r²SCAN+rVV10 run on InGa3Sb4 (space group P-43m) finished: magnetization M = 0.00 μ_B/atom
r²SCAN+rVV10 run on ScZr2NbFe8 (space group P3m1) finished: maximum local moment m_max = 2.58 Bohr magnetons, net magnetization = 0.98 T, unsigned degree of spin polarisation at EF = 15 %
DFT (r2SCAN) run on TaWO4 (space group I4_1md) finished: volume per atom = 11.4 Å3/atom
hybrid DFT (HSE06) run on Cd2Zn5FeSnS9 (space group Cm) finished: theoretical minimum vertical gap between the valence and conduction bands = 2.19 eV
r²SCAN+rVV10 run on ZrCoNi2P (space group F-43m) finished: volume per atom = 12.3 Å3/atom
hybrid DFT (HSE06) run on CoAlB3O7(OH) (space group P-43m) finished: theoretical bandgap energy = 4.68 eV
DFT (r2SCAN) run on Fe4GeO8 (space group P63mc) finished: maximum local moment m_max = 3.77 Bohr magnetons, net magnetization = 0.00 T, energy advantage of parallel spin alignment over the best alternative arrangement = -245 meV per magnetic atom
DFT (r2SCAN) run on Co2RuBe3 (space group C2/m), (110) surface finished: surface energy γ = 2.51 J/m²
r²SCAN+U run on tungsten dioxide (space group Pbcn) finished: modulus of rigidity = 50 GPa, Young modulus = 142 GPa
r²SCAN+rVV10 run on YCr2As3 (space group R-3c) finished: volume per atom = 19.6 Å3/atom
diffusion Monte Carlo on cohesion (with LDA's fixed nodes, against r²SCAN+rVV10) run on silicon disulfide (space group P2_1/c) finished: DMC correction to the cohesive energy = -0.12 eV atom⁻¹
r²SCAN+U run on NiSc2O4 (space group Pnma) finished: volume per atom = 10.5 Å3/atom
r²SCAN+rVV10 run on FeGeS2 (space group Pmn2_1) finished: maximum local moment m_max = 2.95 Bohr magnetons, net magnetization = 0.00 T, energy advantage of parallel spin alignment over the best alternative arrangement = -332 meV per magnetic atom
r²SCAN+rVV10 run on half-Heusler HfOsTe finished: E_form = -0.46 eV atom⁻¹
the RPA on formation and cohesion (on r²SCAN's orbitals) run on VNi6Al (space group P4/mmm) finished: energy of formation from the elements within the RPA = -0.32 eV atom⁻¹
DFT (r2SCAN) run on FePdAs (space group P21/m) finished: E_form = -0.19 eV atom⁻¹
r²SCAN+rVV10 run on pyrite-type magnesium ditelluride finished: magnetization M = 0.00 μ_B/atom
DFT (r2SCAN) run on LiGdHfO4 (space group Pnma) finished: ρ = 8.00 g/cm3, energy above the convex hull of competing phases = 1 meV per atom, cohesive energy per atom = 6.78 eV atom⁻¹
r²SCAN+rVV10, quasi-harmonic to first order run on Li26AgBi9 (space group P6_3/mcm) finished: r2SCAN-calculated average linear thermal expansivity at T = 300 K = 22.9 ppm/K, average Grüneisen parameter at 300 K (r2SCAN) = 1.02, constant-volume thermal pressure coefficient at 300 K from the r2SCAN functional = 1.80 MPa/K
DFT (r2SCAN) run on Zr3NbWMoB2N4 (space group Amm2) finished: volume per atom = 11.3 Å3/atom
DFT (r2SCAN) run on Cu3O4 (space group Fm-3m) finished: volume per atom = 12.5 Å3/atom
DFT (r2SCAN) run on FeCoPd2As2 (space group P-4m2) (remark: the magnetic order is undecided) finished: magnetization M = 0.00 μ_B/atom
DFT (r2SCAN) run on Li2Hg2O2(O2) (space group P-1) finished: energy above the convex hull of competing phases = 134 meV per atom
DFT (r2SCAN) run on TaMn2AlC2 (space group P63/mmc) finished: volume per atom = 11.4 Å3/atom
DFT (r2SCAN) run on Li4Hg2O3 (space group P4/mmm), (100) surface plane finished: surface energy γ = 0.46 J/m²
DFT (r2SCAN) run on Sc3MgH6 (space group R-3m) finished: volume per atom = 10.5 Å3/atom
DFT (r2SCAN) run on barium zirconate (space group I4/mcm), (100) surface plane finished: surface energy γ = 1.32 J/m²
r²SCAN+D4 run on Hg3Sb2Se3 (space group R3m) finished: ρ = 7.63 g/cm3
DFT (r2SCAN) run on Rb2KZrSeClF4 (space group I4mm) finished: bulk modulus B0 = 24 GPa
DFT (r2SCAN) run on Ti2RhCu2Ge2Si2 (space group Pnma), no spin finished: ρ = 6.69 g/cm3, cohesive energy per atom = 4.78 eV atom⁻¹, density of states at the Fermi level = 0.429 per eV per atom
DFT (r2SCAN) run on CoIr2S4 (space group Fd-3m) finished: volume per atom = 17.2 Å3/atom
r²SCAN+U run on NbWO4 (space group I4_1md) finished: magnetization M = 0.00 μ_B/atom